Simulation summary

| Crystal | Case | Theory | Remark | Ru-F distance at the transition state (a bond that the reaction forms) [Å] | Ru-F distance at the transition state (a bond that the reaction breaks, shortest of 3) [Å] | Ru-F distance at the transition state (a bond that the reaction breaks, longest of 3) [Å] | Lower bound on the transition state's imaginary frequency [cm-1] |
|---|---|---|---|---|---|---|---|
| Ru(10-10) with its terrace covered by 1.1 F per nm² | etch step *RuF4 + *F → RuF5(g) (the Ru is an adatom, and takes F from the terrace), simulation cell with a 0.92 nm² cross-section parallel to the surface | r2SCAN+rVV10 | its electronic state is in doubt; other bonds change too; r2SCAN+rVV10's magnetism here may be an artefact | 2.81 | 1.92 | 3.84 | 178 |